DFT results

compound & space group & system & method & remark & ¹⁷O isotropic hyperfine coupling constant [MHz] & ¹⁷O dipolar hyperfine coupling T (A∥ = a$_{iso}$ + 2T) [MHz] & e²qQ/h for ¹⁷O [MHz] & atomic spin population (Voronoi partitioning) [electrons] \\
\hline
HfZrO4 & Pc & Ga on Hf's site, polar orthorhombic phase, Hf and Zr in alternate (001) planes, charge +1, spin 1, about C1 symmetry, nucleus: O with 2 Hf at 2.09 to 2.19 Å, 1 Zr at 2.24 Å and 1 O at 2.26 Å, 5.03 Å from the atom with the most spin & DD-PBE0 on HSE06 geometries & a lower, rearranged state exists & -27.7 & -30.5 & -5.06 & 0.374 \\